{"formula": "Fm-3m Pd(110) on P-62m CaP(10-10)", "xc": "r²SCAN+rVV10", "remark": "this method failed a lab check: work of separation", "work of separation W_sep [J/m²]": 3.03}
{"formula": "V(110) on MgF2(100) (rutile structure)", "xc": "r²SCAN+rVV10", "remark": "this method failed a lab check: a work of adhesion's change between two substrates", "work of separation W_sep [J/m²]": 0.840, "work of adhesion (lesser of the work of separation and twice the metal surface energy) [J/m²]": 0.844, "contact angle (CA) [deg]": 135}
{"formula": "F-43m NbFeSb(110) on Amm2 BaTiO3(010)", "xc": "r²SCAN+rVV10", "work of separation W_sep [J/m²]": 1.93, "shortest distance across the interface [Å]": 1.98, "interface dipole potential [eV]": 0.842}
{"formula": "cubic Mo₃Ga(110) covered by face-centered cubic silver(110)", "xc": "r²SCAN+rVV10", "work of separation W_sep [J/m²]": 3.39, "shortest distance across the interface [Å]": 2.70, "interfacial contact potential [eV]": 0.283}
{"formula": "cubic gallium arsenide (100) covered by orthorhombic Y₃Ge₅(011)", "xc": "r²SCAN+rVV10", "remark": "this method failed a lab check: work of separation", "work of separation W_sep [J/m²]": 1.45}
{"formula": "fcc copper(100) covered by NaCl-type gadolinium antimonide (100), coincidence cell 4", "xc": "r²SCAN+rVV10", "work of separation W_sep [J/m²]": 1.89, "shortest distance across the interface [Å]": 2.56, "interfacial contact potential [eV]": -0.522}
{"formula": "P63/mmc YCuO2(10-10) on Fd-3m Si(100)", "xc": "r²SCAN+rVV10", "work of separation W_sep [J/m²]": 1.44, "shortest distance across the interface [Å]": 1.63, "interface dipole potential [eV]": -1.02}
{"formula": "P63/mmc Mg(0001) on P63/mmc MnTe(0001)", "xc": "r²SCAN+rVV10", "remark": "this method failed a lab check: work of separation", "work of separation W_sep [J/m²]": 0.512}
{"formula": "P-4m2 HgCdTe2(001) [zincblende (100)] on P42/mnm MgSb2O6(001), fit 2", "xc": "r²SCAN+rVV10", "work of separation W_sep [J/m²]": 0.607, "shortest distance across the interface [Å]": 2.48, "interface dipole potential [eV]": -1.53}
{"formula": "cubic scandium dodecaboride (110) covered by CaF2-type nickel disilicide (110)", "xc": "r²SCAN+rVV10", "work of separation W_sep [J/m²]": 3.14, "shortest distance across the interface [Å]": 2.04, "interfacial contact potential [eV]": -0.721}
{"formula": "Fdd2 Sr3P4(110) on P4mm BaTiO3(100)", "xc": "r²SCAN+rVV10", "work of separation W_sep [J/m²]": 1.21, "shortest distance across the interface [Å]": 2.39, "interface dipole potential [eV]": -0.723}
{"formula": "fcc copper(110) covered by cubic titanium carbide (100), coincidence cell 4", "xc": "r²SCAN+rVV10", "work of separation W_sep [J/m²]": 2.31, "shortest distance across the interface [Å]": 2.01, "interfacial contact potential [eV]": -0.0267}
{"formula": "cubic HfW₂(100) covered by rhombohedral titanium(III) oxide (01-12)", "xc": "r²SCAN+rVV10", "work of separation W_sep [J/m²]": 3.19, "shortest distance across the interface [Å]": 2.19, "interfacial contact potential [eV]": -0.967}
{"formula": "R-3m Ba3As2O8(0001) on F-43m InP(110)", "xc": "r²SCAN+rVV10", "work of separation W_sep [J/m²]": 0.313, "shortest distance across the interface [Å]": 2.26, "interface dipole potential [eV]": -2.01}
{"formula": "Fm-3m ScSb(100) on P-6m2 WC(10-10)", "xc": "r²SCAN+rVV10", "work of separation W_sep [J/m²]": 2.04, "shortest distance across the interface [Å]": 2.38, "interfacial contact potential [eV]": -1.15}
{"formula": "cubic silicon(110) covered by tetragonal Pd₄Se(100), coincidence cell 2", "xc": "r²SCAN+rVV10", "remark": "this method failed a lab check: work of separation", "work of separation W_sep [J/m²]": 4.10}
{"formula": "I-43d Bi4Si3O12(110) on F-43m AlAs(110)", "xc": "r²SCAN+rVV10", "work of separation W_sep [J/m²]": 0.897, "shortest distance across the interface [Å]": 1.74, "interface dipole potential [eV]": -0.458}
{"formula": "K2NiF4-type Ba₂ZrS₄(001) covered by face-centered cubic platinum(100)", "xc": "r²SCAN+rVV10", "remark": "this method failed a lab check: work of separation", "work of separation W_sep [J/m²]": 1.82}
{"formula": "cubic sodium selenide (110) covered by tetragonal copper gallium sulfide (101), coincidence cell 2", "xc": "r²SCAN+rVV10", "work of separation W_sep [J/m²]": 0.644, "shortest distance across the interface [Å]": 2.40, "interface dipole potential [eV]": 1.63}
{"formula": "cubic lanthanum phosphide (100) covered by face-centered cubic silver(100), coincidence cell 2", "xc": "r²SCAN+rVV10", "remark": "this method failed a lab check: work of separation", "work of separation W_sep [J/m²]": 1.35}
{"formula": "R-3m NaInS2(10-14) on Ibam Ba2ZnBi2(011)", "xc": "r²SCAN+rVV10", "work of separation W_sep [J/m²]": 0.491, "shortest distance across the interface [Å]": 2.66, "interface dipole potential [eV]": -0.195}
{"formula": "hexagonal AuSn(0001) covered by orthorhombic divanadium carbide (010)", "xc": "r²SCAN+rVV10", "work of separation W_sep [J/m²]": 2.69, "shortest distance across the interface [Å]": 2.17, "interfacial contact potential [eV]": -0.459}
{"formula": "orthorhombic Nb₃B₄(001) covered by orthorhombic Ti₃B₄(001)", "xc": "r²SCAN+rVV10", "work of separation W_sep [J/m²]": 6.52, "shortest distance across the interface [Å]": 2.52, "interfacial contact potential [eV]": -0.444}
{"formula": "monoclinic ScAl₃N₄(010) [wurtzite (11-20)] covered by hexagonal chromium aluminum carbide (0001)", "xc": "r²SCAN+rVV10", "remark": "this method failed a lab check: work of separation", "work of separation W_sep [J/m²]": 2.58}
{"formula": "Pnma Ru2Si(001) on Im-3m W(110), fit 2", "xc": "r²SCAN+rVV10", "work of separation W_sep [J/m²]": 5.00, "shortest distance across the interface [Å]": 2.35, "interfacial contact potential [eV]": -0.341}
{"formula": "hexagonal cadmium sulfide (10-10) covered by orthorhombic rubidium pentasulfide (001)", "xc": "r²SCAN+rVV10", "work of separation W_sep [J/m²]": 0.354, "shortest distance across the interface [Å]": 2.63, "interface dipole potential [eV]": -1.25}
{"formula": "hexagonal tungsten carbide (11-20) covered by L12-ordered CuAu₃(111)", "xc": "r²SCAN+rVV10", "work of separation W_sep [J/m²]": 3.33, "shortest distance across the interface [Å]": 2.14, "interfacial contact potential [eV]": 0.279}
{"formula": "P6/mmm YB2(10-10) on P63/mmc CrSb(10-10), fit 2", "xc": "r²SCAN+rVV10", "work of separation W_sep [J/m²]": 2.49, "shortest distance across the interface [Å]": 2.08, "interfacial contact potential [eV]": 0.113}
{"formula": "post-perovskite CaPtO₃(110) covered by rhombohedral PdCoO₂(0001)", "xc": "r²SCAN+rVV10", "remark": "this method failed a lab check: work of separation", "work of separation W_sep [J/m²]": 3.60}
{"formula": "cubic nickel monoaluminide (110) covered by pyrite copper disulfide (110)", "xc": "r²SCAN+rVV10", "work of separation W_sep [J/m²]": 1.97, "shortest distance across the interface [Å]": 2.22, "interfacial contact potential [eV]": 0.566}
{"formula": "P-3m1 Ag2BaS2(0001) on F-43m SiGe(110)", "xc": "r²SCAN+rVV10", "work of separation W_sep [J/m²]": 0.966, "shortest distance across the interface [Å]": 2.20, "interface dipole potential [eV]": -0.305}
{"formula": "orthorhombic aluminum titanate (011) covered by body-centered cubic lithium(100)", "xc": "r²SCAN+rVV10", "remark": "this method failed a lab check: work of separation", "work of separation W_sep [J/m²]": 1.05}